Simulation summary

* YHfSb (P4/nmm, no. 129): DFT-HSE06 (remark: doubtful: it includes the strain energy of another functional's geometry) formation energy per atom -0.88 eV/atom
* V4CoOs3 (Im-3m, no. 229): DFT-HSE06 (remark: doubtful: it includes the strain energy of another functional's geometry) formation energy per atom -0.43 eV/atom
* Y3Sc2AlN6 (C2/m, no. 12): DFT-PBEsol formation energy per atom -1.69 eV/atom
* Ba4AuPTeS (Pm, no. 6): DFT-r2SCAN formation energy per atom -1.60 eV/atom
* BiSeO3Cl (P2_12_12_1, no. 19): DFT-HSE06 formation energy per atom -0.98 eV/atom
* K3Ag2F7 (Ccce): vdW-DF2 (remark: doubtful: it includes the strain energy of another functional's geometry) formation energy per atom -2.33 eV/atom
* ZrCr3Mo3P4 (P-6m2, no. 187): SevenNet-l3i5 (machine-learned potential) formation energy per atom -0.63 eV/atom
* Mg2AgPd3Zn2 (Fmmm): DFT-HSE06 (remark: doubtful: it relaxed to a cell whose proportions differ from the given one's by over 8%) formation energy per atom -0.63 eV/atom
* Mg2PdGa3 (P6_3/mmc, no. 194): GAM (remark: doubtful: it includes the strain energy of another functional's geometry) formation energy per atom -0.32 eV/atom
* Pb2CN2Br2 (C2/m, no. 12): SG4 formation energy per atom -0.36 eV/atom
* In2Al3Ga3Te4S4 (Cm, no. 8): DFT (LDA) (remark: doubtful: it includes the strain energy of another functional's geometry) formation energy per atom -0.50 eV/atom
* ZrPd2Au (I4/mmm, no. 139): SCAN+rVV10 (remark: doubtful: it includes the strain energy of another functional's geometry) formation energy per atom -0.85 eV/atom
* Te2O3Cl2 (P-1): rev-vdW-DF2 formation energy per atom -1.00 eV/atom
* V6CrRu5 (Immm, no. 71): DFT (LDA) (remark: doubtful: it includes the strain energy of another functional's geometry) formation energy per atom -0.23 eV/atom
* MgAgCuIn (F-43m, no. 216): DFT-PBEsol formation energy per atom -0.11 eV/atom
* Ba3La3AsP2Se3 (Cm, no. 8): DFT-PBEsol formation energy per atom -1.72 eV/atom
* La2Pd7PtAl6 (Pm): AM05 (remark: doubtful: it includes the strain energy of another functional's geometry) formation energy per atom -0.87 eV/atom
* Zr2O2TeS (Cm): rev-vdW-DF2 formation energy per atom -2.31 eV/atom
* Ni2CuS6 (C2/m, no. 12): rVV10 formation energy per atom -0.30 eV/atom
* Ta4IrCo (P4/mcc, no. 124): DFT-r2SCAN formation energy per atom -0.31 eV/atom
* Cu4ZrS4 (I-42m, no. 121): DFT-HSE06 formation energy per atom -0.75 eV/atom
* MgHgZnTe3 (Cm, no. 8): DFT (LDA) (remark: doubtful: it includes the strain energy of another functional's geometry) formation energy per atom -0.44 eV/atom
* Hf4AuZnN2 (P-6m2, no. 187): DFT-r2SCAN formation energy per atom -1.11 eV/atom
* CdHg2Te3 (Cc, no. 9): PBEsol+D3 (remark: doubtful: it includes the strain energy of another functional's geometry) formation energy per atom -0.11 eV/atom